Ba2CdZnO2S2 (P3m1); DFT-PBEsol; GH 23.66 GPa; Hill Young's modulus EH 62.67 GPa; C11 95.95 GPa; C12 51.83 GPa; C13 42.44 GPa
Ni2Cu (I41/amd), (0 0 1) surface plane, film thickness 15.7 Å; DFT (r2SCAN) (remark: doubtful); spin polarization near the Fermi level -63.03 %
NaO (Cmce), (1 1 0) surface plane, film thickness 6.4 Å; DFT (r2SCAN); electron affinity χ 0.95 eV
RbHgF2Br (P21/m), (0 1 0) surface plane, film thickness 7.3 Å; DFT (LDA); ionisation energy 6.57 eV
Ti2Ga5 (P4/mbm), (100) surface, 13.6 Å film; hybrid DFT (HSE06); density of states N(E) averaged over approximately EF ± 0.2 eV 0.526 states/eV per atom
Ir2CuAl4 (R-3m), neutral Cu vacancy, 49 atoms/cell; optB88-vdW; density of states N(E) averaged over approximately EF ± 0.4 eV 0.294 states/eV per atom
Mg5ZnSc3As6 (R3); hybrid DFT (HSE06) (remark: doubtful: it includes the strain energy of another functional's geometry); formation energy from the elements -0.83 eV per atom
ordered KRhSe1.5S0.5 (Cm); PET-OMat-S (machine-learned potential); transverse wave speed cT in a polycrystalline solid 2.426 km/s; Debye temperature derived from elastic moduli 282.9 K
Sr2PtH6 (Cmce), (1 1 0) surface plane, film thickness 5.1 Å; vdW-DF2; ionisation energy 4.80 eV
Hf2PtS6 (P-3m1), I atom occupying a S lattice site (site 3 of 3), 1 in every 24 substituted; r2SCAN+rVV10; energy of substitution 1.13 eV
Pt8Sb (I4/mmm), (1 1 0) surface plane, film thickness 11.9 Å; SevenNet-0 (machine-learned potential); specific surface energy 1.49 J m-2
KIBr2 (R-3m), Cl atom occupying a Br lattice site, 1 in every 14 substituted; DFT (r2SCAN); lattice parameter along the a axis 5.204 angstrom; mean nearest-neighbor distance dNN of the dopant site 2.619 angstrom; change in average atomic volume -1.404 %
Y2IrGa3 (P63/mmc), (10-10) surface plane, film thickness 4.7 Å; DFT (r2SCAN); density of states N(E) averaged over approximately EF ± 0.2 eV 0.728 states/eV per atom
Mo7CrN8 (P3m1), W atom occupying a Mo lattice site (site 3 of 3), 1 in every 14 substituted; r2SCAN+rVV10; energy of substitution 0.37 eV
SrPdIn (P-62m), (10-10) surface plane, film thickness 13.0 Å; DFT (r2SCAN); work function 2.54 eV
Pb3SeTe2 (Pmmn), (0 1 0) surface plane, film thickness 6.4 Å; DFT-PBEsol; electron affinity χ 3.36 eV
FeCN2 (P63/mmc), (11-20) surface plane, film thickness 4.6 Å; hybrid DFT (HSE06) (remark: not the ground state); maximum site-projected spin moment 3.497 Bohr magnetons
ZrPd14Sn (P4/mmm); r2SCAN+SOC; density of states N(E) averaged over approximately EF ± 0.4 eV 0.911 states/eV per atom
MnZnSnSe4 (Imma), Cu atom occupying a Zn lattice site, 1 in every 4 substituted; DFT (r2SCAN); density of states N(E) averaged over approximately EF ± 0.4 eV 0.236 states/eV per atom; spin polarization near the Fermi level 61.84 %; total spin magnetic moment of the cell 18.41 Bohr magnetons; maximum site-projected spin moment 4.375 Bohr magnetons
ReTe2 (P-1), sheet, 1 layer; DFT (LDA); electron affinity χ 3.86 eV
Pd3Au2AgSn6 (C2/m); hybrid DFT (HSE06) (remark: doubtful: it includes the strain energy of another functional's geometry); formation energy from the elements -0.36 eV per atom
Pt3Al (I4/mcm), Ni atom occupying an Al lattice site, dopant: Ni, 12.5%; OFR2; density of states N(E) averaged over approximately EF ± 0.4 eV 0.800 states/eV per atom
ordered Sc0.2In0.8N (I4/m), (1 0 0) surface plane, film thickness 7.3 Å; DFT (r2SCAN) (remark: doubtful: the cells may differ in a second way, such as a distortion that only some of them made, so their differences needn't come from the stated change); electron affinity χ 4.38 eV
IrCu, (110)-cut slab, thickness ≈ 8 Å, indexed as {110} in the underlying tetragonal cell, Ru substituted for the outermost Cu; DFT-PBEsol; density of states N(E) averaged over approximately EF ± 0.2 eV 1.299 states/eV per atom